monoclinic HfO2 (P21/c, #14), H_i–Y_Hf pair, charge +1, spin 1/2, about C1 symmetry, nucleus: O with 3 Hf at 2.05 to 2.14 Å, 2.68 Å from the atom with the most spin / HSE06 / ¹⁷O principal hyperfine coupling constant (smallest in magnitude) 1.83 MHz / intermediate-magnitude principal value of the ¹⁷O hyperfine tensor 2.22 MHz / oxygen-17 hyperfine interaction tensor eigenvalue farthest from zero -10.1 MHz / core spin-polarisation contribution to A_iso(¹⁷O) 3.26 MHz